{"compound": "Ge(100)-(2×1):Br with one Br per dimer atom", "system": "etch step (*Ge)2GeBr2 + HBr(g) → (*Ge)GeBr3 + *GeH (HBr breaking the Ge-Ge back bond; once the site has reacted with 1 HBr), 1.28 nm² cell", "method": "transition-state theory on HSE06-D3(BJ)//r2SCAN+rVV10", "remark": "r2SCAN+rVV10 missed its lab check on barriers; a higher saddle may lie on the way; includes the strain of a crowded layer", "log10(r/s⁻¹) for barrier crossing per vacant site from the gas at 1 Torr and 25 °C": -21.1, "log10(r/s⁻¹) for barrier crossing per vacant site from the gas at 1 Torr and 250 °C": -10.9, "log10(r/s⁻¹) for barrier crossing per vacant site from the gas at 1 Torr and 600 °C": -5.4, "log10 of the rate constant in s⁻¹ for reaction from the adsorbed state at 25 °C": -16.2, "log10 of the rate constant in s⁻¹ for reaction from the adsorbed state at 250 °C": -4.3, "log10 of the rate constant in s⁻¹ for reaction from the adsorbed state at 600 °C": 2.0}
{"compound": "surface-bound Ni atom on Al-terminated Ni2Al3(10-11)", "method": "optB88-vdW//rev-vdW-DF2", "remark": "the same calculation in rev-vdW-DF2 missed its lab check; a site beneath the surface is lower", "ΔE_form vs. Ni(s) [eV]": -0.13}